Computed values

1. Na2Ta2(P2O7)3 (space group P63/m): r2SCAN meta-GGA field gradient Vzz (Ta) 5.40 ×10²¹ V/m², field gradient's asymmetry (Ta) 0.00, quadrupole coupling size (Ta) 414 MHz, highest NQR line (Ta) 88.6 MHz, field gradient Vzz (P) -5.80 ×10²¹ V/m², field gradient's asymmetry (P) 0.53
2. Sr2YPd4Ge3 (space group P-4m2): r2SCAN meta-GGA energy of formation -0.8 eV per atom
3. NaMg2GaS4 (space group I-42m): r2SCAN meta-GGA r2SCAN gap without the coupling 3.72 eV
4. NpS3 (space group P2_1/m): HSE06 hybrid DFT theoretical band gap 1.3 eV
5. ZrSb (space group P2_13): r2SCAN meta-GGA permittivity at 633 nm (ε1) 7.2, permittivity at 633 nm (ε2) 18
6. Rb3IrH6 (space group Fm-3m): r2SCAN shifted to the HSE06 gap onset of direct absorption at 10 per μm 5.68 eV, direct absorption at 589 nm 0.00 per μm, efficiency of an ideal solar cell 0.5 μm thick by direct absorption 0.0 %
7. Rb3Ca2MgCl9 (space group P-3m1): r2SCAN+rVV10 energy of formation -2.5 eV per atom
8. Cr5Sb4 (space group I4/m): r2SCAN meta-GGA states at Fermi level with spin-orbit coupling 0.49 per eV per atom
9. SnReO4Cl (space group Pmn21): r2SCAN+rVV10 mean electron mass 3.30 electron masses
10. Li2CuNiF6 (space group P21/c): r2SCAN+U hole mass (at 10° from the normal to the ab plane) 49 m_e
11. ScCrRh4Al2 (space group P4/mmm): r2SCAN with spin–orbit coupling magnetic anisotropy constant 0.23 MJ/m³, magnetic anisotropy energy 0.17 meV per magnetic atom
12. Nb5Ga2Sb (space group I4/mcm): r2SCAN meta-GGA electrons per atom (filled shells, Sb 5s) 1.3, band centre from the Fermi level (filled shells, Sb 5s) -10.89 eV, electrons per atom (filled shells, Sb 5p) 3.3, band centre from the Fermi level (filled shells, Sb 5p) -4.34 eV
13. Na2AsS3 (space group C2/m): r2SCAN meta-GGA mean Bader basin volume (Na) 9.7 Å³, mean Bader basin volume (As) 15.4 Å³, mean Bader basin volume (S) 35.8 Å³
14. Y4Rh (space group Pm): r2SCAN meta-GGA mean Bader basin volume (Y) 26.7 Å³, mean Bader basin volume (Rh) 38.2 Å³
15. Na2Cd2Se2S (space group C2/m): r2SCAN+rVV10 shifted to the HSE06 gap refractive index at 589 nm (at 22° from a) 2.41, refractive index at 589 nm (along b) 2.43, refractive index at 589 nm (at 47° from c) 2.51
16. La6Ge3TeSe2 (space group C2/m): r2SCAN+rVV10 band centre from the Fermi level (filled shells, Se 4p) -3.33 eV